Simulation summary

ωB97M-V//ωB97X-D3(BJ) gives the gas-phase dissociation CuCp(PH3)⁺ → CuCp⁺ + PH3 (remark: not checked against measurements) a ΔE of dissociation at 0 K of 1.99 eV.
transition-state theory on optB88-vdW//r²SCAN+rVV10 gives MoOCl4 adsorbed on a full inhibitor layer of (dimethylamino)trimethylsilane (bound by SiMe3(NMe2) + H* → SiC3H9* + C2H7N; 2.7 per nm²), less one molecule per cell, on amorphous Al₂O₃ with 7.2 OH/nm² (1.11 nm² cell) (remark: not checked against measurements; one patch of a glass that a learned potential made; the slab has a lower form; with estimated vibrations) an Arrhenius activation energy of molecular desorption at 400 °C of 0.87 eV, a log10[k_des,mol (s⁻¹)] at 250 °C of 8.1, a log10[k_des,mol (s⁻¹)] at 400 °C of 10.0 and a log10[k_des,mol (s⁻¹)] at 550 °C of 11.2.
optB88-vdW//rev-vdW-DF2 gives the reaction Ta((CH3)3CN)(N(CH3)2)2(NH)* → Ta((CH3)3CN)(N(CH3)2)2* + NH* on N-terminated ε-TaN(10-11) (remark: this method puts whole depositions too far uphill) a ΔE_rxn (species adsorbed separately) of -1.15 eV.
rev-vdW-DF2 with HSE06 band edges gives Ge on In's site in wurtzite InN [P63mc] (with the pure elements as reservoirs) (remark: an unsure finite-size correction; not checked against measurements) a defect formation enthalpy with the Fermi energy at midgap of -1.65 eV and a lowest-formation-energy charge state at midgap of 1 e.